Simulation summary

Q: What does HSE06 on r2SCAN+rVV10 geometries give for an unsupported 6-cation-layer ZrO₂ (110) slab cleaved from the tetragonal P42/nmc phase (Miller indices referred to a 3.6 × 3.6 × 5.2 Å cell, under -3% biaxial strain, clean surfaces) (remark: not checked against measurements)?
A: The energy of the corresponding bulk at the same strain with respect to unstrained monoclinic (P21/c) bulk is 173.6 meV per cation.

Task: estimate the HSE06 on r2SCAN+rVV10 geometries result for a free-standing (001) film of 6 cation layers cut from polar orthorhombic (Pca21) Hf0.5Zr0.5O2 (polar axis c, Hf and Zr in alternate planes, at +3% biaxial strain, with 1 × (OH⁻ added on the positive face and H⁺ added on the negative face) per 28 Å² cell) (remark: not checked against measurements).
Answer: energy of the corresponding bulk at the same strain with respect to unstrained monoclinic (P21/c) bulk 146.0 meV per cation